Crystal, Space group, Case, Theory, me* [mₑ]
KBaP, F-43m, -, PBEsol, 0.26
bromoform (CHBr3), P6_3, P = 4 GPa, r²SCAN, 0.90
monoclinic Mg3Cd2HgTe6, Cm, [100] axis strained uniaxially by +3%, r²SCAN, 0.14
monoclinic C4H4FN3O, P2_1/c, P = 4 GPa, SCAN, 3.01
α-KrF2, -, P = 2 GPa, vdW-DF2, 1.02
tetragonal ZrGeO4, I4_1/a, -, HSE06, 0.98
BaAs2O4, R-3m, -, TASK, 2.04
orthorhombic CO2, Pbcn, P = 1.5 GPa, rev-vdW-DF2, 0.75